DFT results

At the PBEsol level, Si-vacancy-assisted migration of Si-site P in C54 titanium disilicide (path: the lowest for long-range travel along one line) (remark: not checked against measurements) shows a migration barrier of 0.88 eV.
According to RPBE, interstitial Zr in ZrAl in Cmcm (remark: the same calculation in r2SCAN missed its lab check on diffusion in compounds; its lowest form is Zr on Al's site plus Al interstitial) has an E_m along c of 0.92 eV, an E_a of diffusion along [001], formation energy included, stoichiometric material at 300 °C of 4.23 eV and a migration barrier along the c axis relative to the lowest metastable state on the path of 0.62 eV.
At the PBEsol level, interstitial Al in HfAl in Cmcm (remark: the same calculation in r2SCAN missed its lab check on diffusion in compounds) shows an a-axis diffusion barrier of 0.19 eV, a Q_a (E_f + E_m), stoichiometric crystal at 300 °C of 3.29 eV, an E_m along b of 1.46 eV, a b-axis diffusion activation energy, E_f + E_m, stoichiometric crystal at 300 °C of 4.56 eV, an E_m along c of 1.42 eV and an E_a of diffusion along [001], formation energy included, stoichiometric material at 300 °C of 4.51 eV.
According to PBEsol, Ni migration by the interstitial mechanism in 4H-SiC in P63mc (path: the lowest for long-range travel within one plane, charge 0) (remark: not checked against measurements) has a migration barrier of 1.82 eV, a migration volume (positive if pressure raises the barrier) of 4.7 Å³, a rate of change of the diffusion barrier with equibiaxial tensile strain in the (001) plane of -46 meV/%, a minimum strain derivative of the migration barrier over orientations, uniaxial stress along [100] (tensile strain positive) of -65 meV/% and a (∂E_m/∂ε)_max over orientations, uniaxial stress along [100], tension positive of 6 meV/%.
According to PBEsol, W-vacancy-assisted migration of W-site Ti in alpha-tungsten (path: the lowest for long-range travel) has a migration barrier of 1.79 eV.
At the RPBE level, the Zr vacancy on the Al/Zr-terminated (100) surface of L1_2 Al3Zr (ideal cut, lowest-energy termination) (remark: the same calculation in r2SCAN missed its lab check on pure metals' adatoms) shows a migration barrier of 2.78 eV and an E_a of diffusion, formation energy included, stoichiometric crystal at 300 °C of 3.37 eV.
At the r²SCAN level, interstitial Mo in Al8Mo3 in C2/m (cell with β = 101°) (remark: this method missed its lab check on diffusion in compounds; its lowest form is Mo on Al's site plus Al interstitial; a lower path may exist; the path runs obliquely to this direction) shows an E_m along c of 0.96 eV, an E_a of diffusion along [001], formation energy included, stoichiometric material at 300 °C of 6.62 eV and an activated-state energy for defect transport in the c direction, measured from the unreconstructed structure of 0.67 eV.
According to HSE06, Li_i diffusion in zinc-blende SiGe (an ordered alloy, path: the lowest for long-range travel, charge +1) (remark: not checked against measurements) has a migration barrier of 0.56 eV.